| formula | symmetry | method | average volume per atom [Å³/atom] |
|---|---|---|---|
| LiCuGe | Cmcm | r2SCAN | 14.2 |